Simulation summary

According to PW91, a Pd$_{Ge}^{0}$ center in PdNiGe (P4/nmm) (24-atom supercell, referenced to the pure elements) (remark: doubtful: it includes the strain energy of another functional's geometry) has a formation energy of 2.29 eV.
According to DFT (PBEsol), a Va$_{Cr}^{0}$ center in WMo$_2$CrN$_4$ (P3m1) (32-atom supercell, referenced to the pure elements) (remark: doubtful: it includes the strain energy of another functional's geometry) has a formation energy of 1.67 eV.
According to MACE-MPA-0 (machine-learned potential), a Va$_{Si}^{0}$ center (site 3 of 8) in GeSi$_2$ (Cm) (supercell size: 36 atoms, chemical potential limit: Ge-rich) has a formation energy of 2.66 eV.
According to PET-OMAD-S (machine-learned potential), an Al$_{B}^{0}$ center (site 3 of 4) in B$_4$AlNSb$_4$ (Cm) (30-atom supercell, referenced to the pure elements) has a formation energy of 1.02 eV.
According to WC, a neutral As vacancy (site 1 of 4) in Ga5PAs4 (Cm) (30-atom cell, from the pure elements) has a formation energy of 3.07 eV.
At the DFT (PBE) level, a neutral La vacancy in rhombohedral LaFeO3 (R-3c) (30-atom cell, from the pure elements) shows a formation energy of 8.57 eV.
At the revPBE level, a Cd$_{Hg}^{0}$ center in ordered Cd$_{0.75}$Hg$_{0.25}$Se (P$\bar{4}$3m) (32-atom supercell, referenced to the pure elements) (remark: doubtful: it includes the strain energy of another functional's geometry) shows a formation energy of -0.62 eV.
According to PET-OMAD-S (machine-learned potential), a Va$_{Sb}^{0}$ center in a sheet of AlSb (supercell size: 36 atoms, chemical potential limit: Al-rich) has a formation energy of 0.20 eV.
At the AM05 level, a Va$_{C}^{0}$ center (next to 4 Si) in GeSi$_2$C$_2$Sn (P3m1) (24-atom supercell, referenced to the pure elements) (remark: doubtful: it includes the strain energy of another functional's geometry) shows a formation energy of -0.87 eV.
According to PET-OMat-S (machine-learned potential), a Sb$_{Te}^{0}$ center (site 5 of 7) in GeBi$_2$Sb$_2$Te$_7$ (P3m1) (36-atom supercell, referenced to the pure elements) (remark: doubtful: it includes the strain energy of another functional's geometry) has a formation energy of 0.83 eV.
According to DFT (PBE), a Va$_{B}^{0}$ center in hexagonal HfB$_2$ (supercell size: 24 atoms, chemical potential limit: Hf-rich) (remark: doubtful: it includes the strain energy of another functional's geometry) has a formation energy of 2.06 eV.
According to DFT (r2SCAN), a Va$_{La}^{0}$ center in anti-ThCr2Si2-type La$_2$BiO$_2$ (25-atom supercell, referenced to the pure elements) has a formation energy of 7.48 eV.
According to SevenNet-0 (machine-learned potential), a Va$_{C}^{0}$ center in Ti$_3$CN$_2$ (P$\bar{3}$m1) (48-atom supercell, referenced to the pure elements) has a formation energy of 1.20 eV.
At the DFT (PBEsol) level, an As$_{i}^{0}$ center in GaAl$_3$As$_2$SbP (Pm) (32-atom supercell, referenced to the pure elements) shows a formation energy of 2.45 eV.
At the DFT-LDA level, an O$_{i}^{0}$ center in ordered Sn$_{0.75}$Ge$_{0.25}$Te (R3m) (32-atom supercell, referenced to the pure elements) (remark: doubtful: it includes the strain energy of another functional's geometry) shows a formation energy of -1.38 eV.
At the PET-OMat-S+D3(BJ) (machine-learned potential) level, a Sn$_{i}^{0}$ center in Sn$_2$Pt$_2$S$_7$Se (P3m1) (36-atom supercell, referenced to the pure elements) shows a formation energy of 0.78 eV.
According to DFT (r2SCAN), a Va$_{Ni}^{0}$ center in Co$_3$NiSi$_4$ (R3) (32-atom supercell, referenced to the pure elements) has a formation energy of 1.13 eV.
At the DFT (PBEsol) level, a neutral As-on-In antisite (site 3 of 3) in In3Al3PAs5 (P3m1) (36-atom cell, from the pure elements) (remark: doubtful: it includes the strain energy of another functional's geometry) shows a formation energy of 1.39 eV.
According to DFT (PBE), a Va$_{Ni}^{0}$ center in L12 Ni$_3$In (supercell size: 32 atoms, chemical potential limit: Ni-rich) has a formation energy of 0.86 eV.
At the DFT (r2SCAN) level, a Va$_{O}^{0}$ center (4-fold site) in La$_2$O$_3$ (C2/m) (in-plane strain: -2.4% biaxial, plane: (10$\bar{1}$0), cell size: 30 atoms, μ_O at the O-rich limit) shows a formation energy of 6.86 eV.
At the DFT (r2SCAN) level, an Al$_{i}^{0}$ center in InAl$_3$C$_3$ (P$\bar{6}$m2) (28-atom supercell, referenced to the pure elements) shows a formation energy of -1.01 eV.
According to DFT (PBEsol), a Va$_{Al}^{0}$ center in AlCu (P4/mmm) (in-plane strain: +1.5% biaxial, plane: (001), cell size: 32 atoms, μ_Cu at the Cu-rich limit) has a formation energy of 0.23 eV.
According to r2SCAN+D3(BJ), a Se$_{Te}^{0}$ center (site 1 of 3) in Mo$_4$SSe$_4$Te$_3$ (P3m1) (48-atom supercell, referenced to the pure elements) has a formation energy of -0.81 eV.
At the PW91 level, a Va$_{O}^{0}$ center (next to 1 O, 2 Si and 1 Sn) in SnGeSi$_2$O$_8$ (Cmmm) (24-atom supercell, referenced to the pure elements) shows a formation energy of 3.62 eV.